{"formula": "reaction 3 PtSi(s) + Pt(CH3)2(CO)2(g) → 2 Pt2Si(s) + SiO2(s) + 5/2 C(s) + 3/2 CH4(g)", "xc": "r2SCAN+rVV10//rev-vdW-DF2", "remark": "this method missed its lab check, putting depositions too far uphill", "electronic reaction energy [eV]": -8.69, "reaction free energy with each gas at 1 bar (200 °C) [eV]": -8.19, "reaction free energy with each gas at 1 bar (300 °C) [eV]": -8.09, "reaction free energy with each gas at 1 bar (400 °C) [eV]": -7.99}
{"formula": "an extra Cu atom in amorphous Y2Si2O7", "case": "charge +2, mean over cells' lowest sites", "xc": "r²SCAN", "remark": "this method missed its lab check; a learned potential made the glass", "distance from Cu to its nearest atom [Å]": 1.89}
{"formula": "vacuum-separated HfO2 (010) slab containing 7 cation layers and constructed from the monoclinic structure (space group P21/c)", "case": "without adsorbed species", "xc": "one-shot HSE06 on r2SCAN+rVV10 orbitals and geometries", "remark": "this method missed its lab check; the k-mesh can miss a band edge", "ionisation energy (from the bulk band edge, mean of both faces) [eV]": 9.00}
{"formula": "vacuum-separated Hf0.5Zr0.5O2 (-101) slab containing 8 cation layers and constructed from the monoclinic structure (space group P21/c)", "case": "planes occupied alternately by Hf and Zr, each termination modified by 1 × (2 N instead of 3 O) in a 35 Å² cell", "xc": "r2SCAN+rVV10", "remark": "not checked against measurements", "polar displacement of the cations relative to the anions in the film's middle (in-plane magnitude) [Å]": 0.059, "polar displacement of the cations relative to the anions in the film's middle (out-of-plane magnitude) [Å]": 0.000}
{"formula": "N vacancy near the interface of Si3N4 deposited on the polar faces of Al0.25Ga0.75N", "case": "1.2 Å into the amorphous Si3N4 from interface 1, the metal face, (0001), of Al0.25Ga0.75N against Si3N4, at a site bonded to 1 Ga + 2 Si", "xc": "TASK", "remark": "one site in one model; a metastable level in HSE06; the glass itself may hold the carrier; the same calculation in HSE06 missed its lab check", "transition level above valence band of Al0.25Ga0.75N (+3/+2) [eV]": 0.81}
{"formula": "amorphous Al2O3 with 7.2 OH per nm²", "case": "MoO2Cl2 adsorbed on a full inhibitor layer of pyrrole (bound by pyrrole + OH* → C4H4N* + H2O; 2.7 per nm²), 1.11 nm² cell", "xc": "transition-state theory on r2SCAN+rVV10", "remark": "not checked against measurements; one patch of a glass that a learned potential made; the slab has a lower form; with estimated vibrations", "Arrhenius activation energy of molecular desorption (400 °C) [eV]": 1.06, "log10 of the prefactor of molecular desorption in s⁻¹ (400 °C)": 17.7, "log10 of the rate constant of molecular desorption in s⁻¹ (250 °C)": 7.5, "log10 of the rate constant of molecular desorption in s⁻¹ (400 °C)": 9.8, "log10 of the rate constant of molecular desorption in s⁻¹ (550 °C)": 11.2}
{"formula": "gaseous ZnMe(vinyl)", "case": "name: methyl(vinyl)zinc", "xc": "ωB97M-V without VV10//ωB97X-D3(BJ)", "remark": "not checked against measurements", "mean static electronic polarizability [Å³]": 9.54}
{"formula": "NiO(a) → Ni(a) + O(a) dissociation step on the Ni(111) facet", "xc": "rev-vdW-DF2", "remark": "this method missed its lab check; the saddle has no imaginary mode on a rigid slab", "activation barrier from the adsorbed reactant [eV]": 0.10}
{"formula": "rhombohedral ZnInGaO4", "sg": "R3m", "case": "Si atom occupying an In lattice site (SiIn), ordered cell, defect charge +1, defect density 1e20 cm⁻³, scattering by free carriers not included", "xc": "r2SCAN + T-matrix and Boltzmann transport", "remark": "this method missed its lab check on dopants that give free carriers; the defect's scattering is probably a little low; the real, disordered material conducts heat much less well", "mean phonon-defect scattering rate from the force-constant change alone (0.5 THz) [ns⁻¹]": 0.0066, "mean phonon-defect scattering rate from the force-constant change alone (1 THz) [ns⁻¹]": 0.10, "mean phonon-defect scattering rate from the force-constant change alone (1.5 THz) [ns⁻¹]": 0.59, "mean phonon-defect scattering rate from the force-constant change alone (2 THz) [ns⁻¹]": 1.8, "mean phonon-defect scattering rate from the force-constant change alone (3 THz) [ns⁻¹]": 39, "mean phonon-defect scattering rate from the force-constant change alone (4 THz) [ns⁻¹]": 51}
{"formula": "aqueous HF + HCl etch step that breaks the Si-O bond of the SiO2 model cluster Si(OSiH3)3-OH", "case": "reactants plus 3 explicit H2O, preformed etchant complex conc. 1 M, associative mechanism", "xc": "B3LYP-D4/C-PCM", "remark": "this method missed its lab check", "Gibbs energy rise at 25 °C (between the two points that set ωB97M-V's barrier) [kJ/mol]": 72.1}
{"formula": "gaseous AlH(NEtMe2)", "case": "name: (ethyldimethylamine)hydridoaluminium", "xc": "ωB97M-V//ωB97X-D3(BJ)", "Al 3p share of the orbital emptied by vertical ionization [%]": 39, "Al 3s share of the orbital emptied by vertical ionization [%]": 37, "H 1s share of the orbital emptied by vertical ionization [%]": 16, "share of the orbital emptied by vertical ionization that lies outside the free atoms' occupied shells [%]": 4, "root-mean-square radius of the orbital emptied by vertical ionization [Å]": 1.9}
{"formula": "orthorhombic CuS2", "sg": "Pnnm", "case": "relaxed using the r2SCAN functional, c the shortest axis and b the longest", "xc": "HSE06 + Boltzmann transport with a constant mean free path", "remark": "the same calculation in r2SCAN missed its lab check", "ordinary weak-field Hall coefficient at 295 K (negative if electron-like) (field along a) [×10⁻¹⁰ m³/C]": 1.12, "ordinary weak-field Hall coefficient at 295 K (negative if electron-like) (field along b) [×10⁻¹⁰ m³/C]": 1.73, "ordinary weak-field Hall coefficient at 295 K (negative if electron-like) (field along c) [×10⁻¹⁰ m³/C]": 2.36, "ordinary weak-field Hall coefficient at 295 K (negative if electron-like) (averaged over directions) [×10⁻¹⁰ m³/C]": 1.74}
{"formula": "sinoite (Si2ON2)", "case": "Na interstitial (Na_i)", "xc": "DD-RSH-CAM", "remark": "this charge state isn't settled", "distance from the Na atom to its nearest neighbour, O (charge -1) [Å]": 2.10, "distance from the Na atom to its nearest neighbour, O (charge -2) [Å]": 2.32, "distance from the Na atom to its nearest neighbour, N (charge -3) [Å]": 2.32}
{"formula": "cubic RhAl", "sg": "Pm-3m", "case": "freestanding 1.05 nm thick membrane with (110) surface orientation, made, 5-atomic-layer slab, ordered N adsorption on the top side at a coverage of 8 × 10¹⁴ atoms/cm²", "xc": "PBEsol on rescaled r2SCAN geometries", "remark": "this method missed its lab check on elements' work functions", "work function (mean of the top and bottom faces) [eV]": 5.49}
{"formula": "aqueous conversion of [BiF(H2O)7]²⁺ (dodecahedral, singlet) to [BiF(H2O)6]²⁺ (pentagonal bipyramidal, singlet)", "case": "balanced with H2O(l)", "xc": "r2SCAN-D4/SMD//B3LYP-D4 with no outer waters", "remark": "not checked against measurements", "standard Gibbs energy change at 25 °C [kJ/mol]": 10.3}
{"formula": "amorphous indium-zinc oxide (5:1 In:Zn)", "case": "O atom (bonded to 3 In and 1 Zn at 1.93 to 2.59 Å), defect-free, melt-quenched sample 1", "xc": "LAK on r2SCAN geometries", "remark": "such values missed their lab check; a learned potential made the glass", "quadrupole coupling C_Q of ¹⁷O [MHz]": 3.25}
{"formula": "beta-Si3N4", "sg": "P6_3/m", "case": "Ag interstitial (Ag_i), spin state with total moment 0 μB for defect charge +1 and 1 μB for defect charge 0", "xc": "DD-r2SCAN", "transition level above valence band (+1/0) [eV]": 5.19, "transition level below conduction band (+1/0) [eV]": 1.76}
{"formula": "C on Si's site near the interface of SiO2 on 4H-SiC(1-100)", "case": "1.1 Å into the 4H-SiC from interface 1, at a site bonded to 3 C + 1 O", "xc": "HSE06", "remark": "one site in one model", "net spin moment (charge state -1) [μB]": 1, "length of the C atom's shortest bond, to C (charge state -1) [Å]": 1.567, "intrinsic atomic orbital (IAO) charge of the C atom (charge state -1) [e]": 0.02, "largest Hirshfeld spin of one atom, on C (charge state -1) [μB]": 0.47}
{"formula": "polar orthorhombic (Pca21) Hf0.5Zr0.5O2 with Co on 6.25% of the cation sites and compensating vacancies on 3.12% of the O sites", "case": "stress-free, one quasi-random Hf15Zr15Co2O62 cell, uniform polarization reversal with oxygen crossing the cation planes, through Pbcm", "xc": "LDA", "remark": "not checked against measurements", "switching barrier [meV per formula unit]": 155.6, "energy of the reversed state relative to the start, with the dopants left in place [meV per formula unit]": 20.3}
{"formula": "substitutional Cl on the Si site at the Si-terminated CoSi2(111)/β-Si3N4(0001) coincidence interface", "case": "areal solute density 1/0.49 nm⁻², commensurate 4:1 surface cells, θ = 0°, ε(Si3N4) = -1.2%, -1.2%", "xc": "r²SCAN", "remark": "this method missed its lab check; an idealized interface, with no sites tried inside the Si3N4; the fracture surfaces are metastable", "Rice-Wang change in the work of separation per solute atom (negative if embrittling) (solute on the CoSi2 fracture surface) [eV]": -2.86, "change in the work of separation per area (solute on the CoSi2 fracture surface) [J/m²]": -0.94}
{"formula": "α-AlF3", "sg": "R-3c", "case": "C atom occupying a F lattice site (CF)", "xc": "DD-RSH-CAM", "distance from the C atom to its nearest neighbour, Al (charge 0) [Å]": 1.96, "displacement of the C atom from the lattice site (charge 0) [Å]": 0.19, "distance from the C atom to its nearest neighbour, Al (charge -1) [Å]": 1.86, "displacement of the C atom from the lattice site (charge -1) [Å]": 0.25, "distance from the C atom to its nearest neighbour, Al (charge -2) [Å]": 1.90, "displacement of the C atom from the lattice site (charge -2) [Å]": 0.73}
{"formula": "an isolated pair of neutral C and Na atoms", "case": "lowest electronic state found, spin-unrestricted", "xc": "scalar-relativistic r2SCAN", "expectation value of S² (0.07 Å apart)": 0.76, "expectation value of S² (0.1 Å apart)": 0.76, "expectation value of S² (0.125 Å apart)": 0.76, "expectation value of S² (0.15 Å apart)": 0.77, "expectation value of S² (0.2 Å apart)": 0.78, "expectation value of S² (0.25 Å apart)": 3.76}
{"formula": "IrH(PF3)4(g) + 9/2 O3(g) → Ir(s) + 4 POF3(g) + 9/2 O2(g) + 1/2 H2O(g)", "xc": "optB88-vdW//rev-vdW-DF2", "remark": "this method missed its lab check, putting depositions too far uphill", "electronic reaction energy [eV]": -16.40, "reaction free energy with each gas at 1 bar (200 °C) [eV]": -18.59, "reaction free energy with each gas at 1 bar (300 °C) [eV]": -19.06, "reaction free energy with each gas at 1 bar (400 °C) [eV]": -19.51}
{"formula": "reactant complex (RC) for the ligand-exchange reaction IrCl(CO)3 + Al(CH3)3 → Ir(CH3)(CO)3 + Al(CH3)2Cl in the gas phase", "case": "multiplicity: singlet", "xc": "ωB97X-D3(BJ)", "Al-Cl distance (bond that the reaction forms) [Å]": 2.47, "Al-Cl Mayer bond order (bond that the reaction forms)": 0.41}